At the B3LYP-D4/C-PCM level, the first intermediate in the aqueous cleavage of the Si-N bond of Si(NHSiH3)2(NH2)-NH2 (a cluster model of silicon nitride) by HO2⁻ (keeping its O-O bond) (3 further explicit waters, etchant at 1 mol/L, associative path; at this point: adduct) shows a Si-N bond distance (bond to the leaving group) of 1.768 Å, a new Si–O bond length of 1.970 Å and an angle between the newly bound group and the leaving group at the reaction center of 87 degrees.
According to r2SCAN ΔSCF on r2SCAN+rVV10 geometries, an N atom (bonded to 2 N, and to Co of the surface) of intact adsorbed benzotriazole on CoSi$_2$(111) (bare, Si-Co-Si termination) (surface coverage 0.91 nm⁻²) (remark: its lab check passed, but had no case like this) has an E$_B$(N 1s) (E$_F$ = 0, calibrated to one experimental line) of 400.53 eV.
At the r2SCAN ΔSCF on r2SCAN+rVV10 geometries level, a surface Si atom (bonded to 3 Si, and to Br of the adsorbate; 0.2 Å above the adsorbate-free surface's top heavy atom) beside reacted HBr (split into Br (on Si) and H (on Si)) on bare silicon (111) in the adatom and rest-atom (2×2) reconstruction (surface coverage 0.65 nm⁻²) (remark: its lab check passed, but had no case like this; the real surface's full reconstruction is left out; other products may be lower) shows an E$_B$(Si 2p3/2) (adsorbate-free surface E$_{vac}$ = 0, calibrated to one experimental line) of 105.01 eV, a Si 2p3/2 binding energy shift relative to the substrate peak of 0.94 eV, a Si 2p3/2 BE shift from the substrate line (initial-state part only) of 0.98 eV and a core-hole screening contribution to the Si 2p3/2 BE shift relative to the substrate signal of -0.04 eV.
At the r2SCAN+rVV10 level, the reaction O-H* + CrCp2 → O-Cr(C5H5)* + CpH (first ligand exchange) on α-cristobalite SiO2(101) with 4.9 single silanols per nm² (1.63 nm² cell) shows a r(Cr-O), bond formed, in the product geometry of 1.89 Å.
At the r2SCAN+rVV10 level, an unsupported 6-cation-layer (010) slab cleaved from ferroelectric o-HfO$_2$ (Pca21) (polar axis c, 2×1 cell, bare, doped with 1 Si for Hf per 53 Å² cell, dopants in the second cation layer at the face with the higher vacuum level before doping) (remark: not checked against measurements) shows a mean effective co-ordination number of silicon of 5.9, a mean silicon bond length ⟨d⟩ of 1.818 Å, a mean Si Bader charge of 3.23 e and a mean Δ(bond vector) far from dopants of 0.02 Å.
At the LDA on r2SCAN+rVV10 geometries level, an orthorhombic (Pca2_1) Hf$_{0.5}$Zr$_{0.5}$O$_2$(001) ferroelectric capacitor with W(110) electrodes at zero bias (8 cation planes thick, ordered alloy, bcc W strained to fit the film, abrupt single-domain model, polarization counted from cubic fluorite, with 1/2 O added and 1/2 H added for each outermost cation at its top interface, at the bottom electrode) (remark: the same calculation in r2SCAN+rVV10 missed its lab check; includes any change in the interface's bonding) shows a Φ$_n$(P away from electrode) − Φ$_n$(P toward electrode) of -0.44 eV.
According to LAK on r2SCAN geometries, an O atom (bonded to 2 In and 1 Zn at 1.96 to 2.08 Å) in In-Ga-Zn oxide (amorphous, 2:3:1 metal atomic ratio) (pristine, quenched model 7) (remark: such values missed their lab check; a learned potential made the glass) has a ¹⁷O quadrupolar coupling constant C_Q of 4.49 MHz.
According to LAK on r2SCAN geometries, an In atom (bonded to 6 O; 3.88 Å from the defect) at an O vacancy (charge 0; the missing O was bonded to 1 In and 2 Ga; nearest metals Ga at 1.5 Å, In at 2.1 Å, Ga at 2.1 Å, In at 3.0 Å and In at 3.5 Å) in non-crystalline In-Ga oxide of metal composition In:Ga = 2:1 (remark: such values missed their lab check, which had only other elements; a learned potential made the glass) has a C_Q(¹¹⁵In) of -84 MHz.
At the LAK ΔSCF on r2SCAN geometries level, an O atom (neighbours Zn at 1.88 Å (which has 4 O), Zn at 2.02 Å (4 O), Zn at 2.03 Å (4 O), In at 2.31 Å (4 O); 2.54 Å from the defect) at an O vacancy holding one H (charge -1; as H on metal; the missing O was bonded to 2 In, 1 Ga and 1 Zn; nearest metals In at 1.8 Å, Zn at 1.9 Å, Ga at 2.3 Å, In at 2.6 Å and Zn at 3.0 Å) in amorphous InGaZnO$_4$ (a-InGaZnO$_4$) (remark: not checked against measurements; a learned potential made the glass; it may ionize in a larger cell; metals trap two of the electrons, and in HSE06 such forms are almost never as stable as charge +1; without the cell's charged background, about 0.2 eV higher per unit of positive charge) shows an O 1s core-level binding energy shift relative to the O average in the defect-free film of -0.85 eV.
According to ωB97X-D3(BJ), GaHF$_2$ + SiH$_4$ → GaH$_2$F + SiH$_3$F (gas-phase ligand exchange) has a Ga–H internuclear separation for the new bond in the first-listed product of 1.55 Å, a Mayer bond order of the new Ga-H bond in the first product of 0.96, a charge on Ga in the first product from Hirshfeld population analysis of 0.54 e, a r(Si–F) for the bond formed in the second product of 1.61 Å, a Si–F Mayer bond order in the second product (new bond) of 1.06 and a q$_{Hirshfeld}$(Si) in product 2 of 0.43 e.
At the r2SCAN level, the Mg–P complex ($\mathrm{Mg_{In}}$–$\mathrm{P_{In}}$) in InP (charge 0, C1 symmetry, atom: the defect's P, with 4 P as neighbours) (remark: further local modes may be missing) shows an ω$_E$ (stiffest axis, all other atoms clamped) of 302 1/cm, a ν̃_E (intermediate-stiffness axis, all other atoms fixed) of 287 1/cm and a lowest vibrational wavenumber from the single-atom partial Hessian (all other atoms frozen) of 228 1/cm.
According to HISS, an As dangling bond (backed by one Al, one Ga and one In) with added NH2 near the interface of Al2O3 on As-terminated In0.5Ga0.5As(001) (in In$_{0.5}$Ga$_{0.5}$As, 0.8 Å from the lower As-terminated In$_{0.5}$Ga$_{0.5}$As(001)/Al$_2$O$_3$ interface (no. 2)) (remark: one site in one model; the carrier is trapped on other atoms nearby; the site was built around H, so may be tight; a lower structure may be missing; the passivant also bonds to other atoms; not checked against measurements) has a NH$_2$-radical binding energy (bound if >0), q = 0 before and after binding of 3.02 eV.
At the HSE06 + transition-state theory with r2SCAN prefactors level, amorphous indium tin zinc oxide (In:Sn:Zn = 3:1:2 in atomic ratio) with interstitial hydrogen (remark: a learned potential made the glass; the activation energy is too high, to judge by measurements on In-Ga-Zn oxides) shows a standard deviation across samples of the Arrhenius activation energy of defect diffusion, charge state +1, 100 to 400 °C of 0.07 eV.
According to HSE06, an oxygen divacancy ($\mathrm{Va_{O}}$–$\mathrm{Va_{O}}$) in α-Al$_2$O$_3$ (#167) (total spin moment of 1 μB in the +3 charge state and 0 μB in the +2 charge state) (remark: one charge is never the lowest (negative U); the pair isn't bound at some charges) has a transition level ε(3+/2+) measured from the VBM of 2.68 eV and a transition level ε(3+/2+) measured down from the CBM of 5.43 eV.
According to r2SCAN, an O atom (bonded to 2 In and 1 Zn; to 3 In and 1 Zn without the defect; 2.92 Å from the defect) at interstitial H (charge -1; as H on metal; nearest metals Zn at 1.7 Å, In at 2.2 Å, In at 2.4 Å, Zn at 3.1 Å and In at 3.1 Å) in non-crystalline In-Zn oxide of metal composition In:Zn = 5:1 (remark: such values missed their lab check; a learned potential made the glass; usually not the lowest form at this charge; includes a lasting rearrangement of the glass; the sign means little, as η is near 1) has a ¹⁷O quadrupolar coupling constant C_Q of 5.19 MHz and a quadrupole asymmetry parameter η of 0.92.
At the HISS level, a Ge vacancy with added H near the interface of pseudomorphic Si0.5Ge0.5 on Si(001) (3.5 Å into the Si0.5Ge0.5 from interface 1) (remark: one site in one model; the same calculation in HSE06 missed its lab check) shows a (0/-1) charge transition level above the VBM of Si$_{0.5}$Ge$_{0.5}$ of 0.64 eV and a (-1/-2) charge transition level above the VBM of Si$_{0.5}$Ge$_{0.5}$ of 0.85 eV.
According to r2SCAN on HSE06 geometries, Ga on As's site next to Zn on Ga's site in zinc-blende GaAs (F-43m) (charge 0, spin 1/2, about Cs symmetry, nucleus: As with 4 Ga at 2.45 to 2.46 Å, 4.02 Å from the atom with the most spin, mean of 2 alike) (remark: probably depends on the cell's size) has an integrated spin magnetization in the atom's Voronoi volume of 0.060 electrons.
According to ωB97M-V/SMD//B3LYP-D4 with no outer waters, the [Ir(C$_5$H$_7$O$_2$)(H$_2$O)$_4$]²⁺ complex in water (octahedral, singlet, ligand bound by 2 carbonyl O; ligand, in any protonation state: acetylacetonate) has a Wiberg index for Ir bonding to the carbonyl O of the ligand of 0.48, a smallest Wiberg bond order among the Ir–OH2 bonds of 0.32 and a largest Ir–O(water) Wiberg bond index of 0.38.
At the r2SCAN ΔSCF on r2SCAN+rVV10 geometries level, an O atom (in C5H7O2; bonded to C, and to Zn of the surface; one of 2 alike) of reacted acetylacetone (enol) (split into C5H7O2 (on Zn) and H (on O)) on bare wurtzite ZnO(10-10) (coverage 0.75 per nm²) (remark: not checked against measurements; other products may be lower) shows an O 1s binding energy shift relative to O bonded to C in gas-phase acetylacetone of -0.32 eV, an initial-state part of the O 1s shift (relative to O bonded to C in gaseous Hacac) of 1.25 eV and a final-state part of the O 1s core-level shift relative to O bonded to C in gas-phase Hacac of -1.57 eV.
At the binary-encounter-Bethe (BEB) theory on G0W0 levels//ωB97X-D3(BJ) level, gaseous n-C4H10 (name: butane) (remark: not checked against measurements) shows an electron energy at the peak of the ionisation cross section of 73 eV.
According to LDA on r2SCAN+rVV10 geometries, an unsupported 8-cation-layer (011) slab cleaved from ferroelectric o-Hf$_{0.5}$Zr$_{0.5}$O$_2$ (Pca21) (alternating hafnium and zirconium planes, polar along c, strained -1.5% in both in-plane directions, both faces bare) (remark: not checked against measurements; it may have no barrier to the lower form; only metastable) has a vacuum level difference between the polar faces (positive minus negative) of -1.85 eV.
According to HSE06 ΔSCF on r2SCAN+rVV10 geometries, a Zn atom (in C2H5Zn; bonded to C, and to 3 O of the surface) of the adsorbed product of the step O-H* + ZnEt2 → O-ZnEt* + C2H6 on hydroxylated (001) face of monoclinic-phase HfO$_2$ bearing 7.6 bridging OH groups per square nanometer (surface coverage 0.95 nm⁻²) (remark: not checked against measurements; the product may have lower forms) has a ΔE$_B$(Zn 2p3/2) relative to Zn bonded to 2 C in gas-phase DEZ of -2.00 eV.
According to HSE06 on r2SCAN geometries, MgF$_2$ (#136) (rutile-type, [110] uniaxial tension, all other stress components relaxed) (remark: past the first instability in r2SCAN; on a coarse k-mesh that may miss the band edges) has a band gap at the r2SCAN maximum stress of 8.78 eV.
According to r2SCAN+rVV10, an isolated Co adatom on Ru(0001) covered with 0.25 ML of O (remark: this method missed its lab check on metal adatoms; functionals disagree on its spin; the slab's magnetism may be an artefact; the added element's arrangement is assumed) has an adatom adsorption energy, E$_{ads}$ = E(slab+atom) − E(slab) − E(atom) of -3.422 eV.